Simulation summary

Compound & Symmetry & Theory & Result & experiment \\
\hline
Th2Ni3S2 & P21/m & DFT (r2SCAN) & crystal density 9.13 g/cc; E_coh per atom 5.73 eV atom⁻¹; D(E_F) 0.464 per eV per atom & - \\
LiFeAs & P4/nmm & DFT (r2SCAN) & crystal density 4.84 g/cc; energy relative to the most stable decomposition products -79 meV/atom; E_coh per atom 3.53 eV atom⁻¹; D(E_F) 0.08 per eV per atom & - \\
rhombohedral MgReO₃ & R3̄ & DFT (r2SCAN) & crystal density 8.27 g/cc; energy relative to the most stable decomposition products 106 meV/atom; E_coh per atom 5.62 eV atom⁻¹ & - \\
cubic SeBr₄ & I4̄3m & r2SCAN+D4 & crystal density 4.15 g/cc; energy relative to the most stable decomposition products -84 meV/atom & SeBr4 (phase not stated): density = 4.03 g/cm³ (195 K) \\
monoclinic RuReO₄ & C2/m & DFT (r2SCAN) & crystal density 9.14 g/cc; E_coh per atom 5.64 eV atom⁻¹; D(E_F) 0.241 per eV per atom & - \\
TcMnSn4 & I422 & DFT (r2SCAN) & crystal density 8.61 g/cc; E_coh per atom 3.78 eV atom⁻¹; D(E_F) 0.363 per eV per atom & - \\
orthorhombic K₂Pb₂Si₂O₉ & Cmcm & DFT (r2SCAN) & crystal density 5.23 g/cc; energy relative to the most stable decomposition products 67 meV/atom; E_coh per atom 4.81 eV atom⁻¹ & - \\
Si3B4O12 & Cmc21 & DFT (r2SCAN) & crystal density 1.18 g/cc; energy relative to the most stable decomposition products 42 meV/atom; E_coh per atom 6.56 eV atom⁻¹ & - \\